Calculated properties

cubic AlPdMg2 in F-43m, No. 216 by revPBE => electronic DOS in a window of about ±0.2 eV centered on the Fermi energy 0.257 states/eV per atom, mean Fermi speed 10.35 10⁵ m/s
orthorhombic SnIn in Cmme, No. 67, -4.5% biaxial strain in the (100) plane, other dimensions held by PBEsol => electronic DOS in a window of about ±0.2 eV centered on the Fermi energy 0.475 states/eV per atom, mean Fermi speed 10.65 10⁵ m/s
ErVO4 in I-4m2, on the lattice of ErTaO4 by r²SCAN => electronic DOS in a window of about ±0.2 eV centered on the Fermi energy 0.924 states/eV per atom, electron spin polarization in an energy window around EF -96.74 %, largest single-site spin moment (m_max) 2.927 μB
tetragonal SnCuBaO4 in I4mm, No. 107 by PBE+D3 (remark: doubtful) => electronic DOS in a window of about ±0.2 eV centered on the Fermi energy 0.147 states/eV per atom